First-principles data

At the PBE level, Sn3GeSi2 (Imm2) shows a cell parameter a of 4.293 Å, a b of 4.325 Å, a unit-cell parameter c of 18.44 Å, a calculated density of 4.703 g/cm^3 and a mean nearest-neighbor separation of 2.599 Å.

According to PBE+U, monoclinic MnBa2As2O9 (P2_1/m) has a cell parameter a of 8.728 Å, a b of 5.848 Å, a unit-cell parameter c of 9.539 Å and an interaxial angle β in the conventional cell of 116.3 °.

At the r2SCAN level, orthorhombic Al2InAs2Sb (Imm2) (-2% uniaxial strain along [001]) shows a cell parameter a of 4.240 Å, a b of 4.269 Å, a unit-cell parameter c of 17.56 Å, a calculated density of 4.602 g/cm^3, a mean nearest-neighbor separation of 2.539 Å and a min. In–1NN distance of 2.632 Å.

According to PBEsol, tetragonal Ti3HfO8 (P-4m2) has a cell parameter a of 3.830 Å, a unit-cell parameter c of 9.794 Å, a calculated density of 5.203 g/cm^3 and a mean nearest-neighbor separation of 1.962 Å.

At the PBEsol level, TiO2 (Fd-3m) shows a cell parameter a of 8.344 Å, a calculated density of 1.826 g/cm^3, a mean nearest-neighbor separation of 1.807 Å, a min. O–1NN distance of 1.807 Å and a longest O–X distance (X = first-shell neighbor) of 1.807 Å. In experiments on TiO2 (rutile, P42/mnm), the density is 4.24 g/cm³.

According to PBE, orthorhombic W2GeSi3 (Amm2) (-1% uniaxial strain along [100]) has a cell parameter a of 4.561 Å, a b of 4.616 Å, a unit-cell parameter c of 7.987 Å, a calculated density of 10.36 g/cm^3, a mean nearest-neighbor separation of 2.622 Å and a min. W–1NN distance of 2.616 Å.

At the r2SCAN level, orthorhombic W3Ge2Si4 (Fmm2) (-0.8% biaxial strain in the (010) plane) shows a cell parameter a of 4.561 Å, a b of 13.84 Å, a unit-cell parameter c of 7.863 Å, a calculated density of 10.83 g/cm^3, a mean nearest-neighbor separation of 2.594 Å and a min. Si–1NN distance of 2.569 Å.

At the PBE level, Pb2TiZrO6 (P4/mmm) shows a cell parameter a of 5.747 Å, a unit-cell parameter c of 4.106 Å, a calculated density of 7.953 g/cm^3 and a mean nearest-neighbor separation of 2.173 Å.